Q: What does PBE give for InGaSc2O6 in Cm (remark: doubtful)?
A: The hole effective mass (harmonic mean over directions) is 2.173 m_0.

Task: estimate the PBEsol result for Mg_{Na} (site 3 of 4) in triclinic sodium ferrate(IV) in P-1, #2 (dopant: Mg, 6.25%).
Answer: theoretical largest energy gap near the Fermi level 0.352 eV and theoretical E_LUMO − E_HOMO 0.352 eV

Q: What does PET-OMAD-S+D3(BJ) (machine-learned potential) give for S_{Se}^× (site 3 of 3) in trigonal ordered WS0.5Se1.5 in P3m1, #156 (24 atoms per supercell, pure elements as reference)?
A: The E_f is -0.7 eV.

Task: estimate the vdW-DF result for B substituting for C in Si5C in P3m1 (1 in 4).
Answer: average DOS within approximately ±0.4 eV of the Fermi level 0.110 states/eV per atom

Task: estimate the WC result for orthorhombic Sc4AlGaN6 in Cmmm, #65 (remark: doubtful: it includes the strain energy of another functional's geometry).
Answer: ΔE_mix vs. I4/mmm Sc2GaN3 and I4/mmm Sc2AlN3 1.790 meV per atom

Q: What does PBE give for Mo_{Ti} in tetragonal titanium nitride in I4/mmm, #139 (+2.25% biaxial strain in the (001) plane, 1/16 doping)?
A: The average DOS within approximately ±0.4 eV of the Fermi level is 0.458 states/eV per atom.

Q: What does PBEsol give for the (11-20) surface of CoPtSi4 in R-3m (3.9 Å film)?
A: The theoretical bandgap energy is 0.0 eV.

Q: What does PBEsol give for a rock-salt magnesium sulfide(001) slab (7.8 Å thick film)?
A: The IP is 5.6 eV.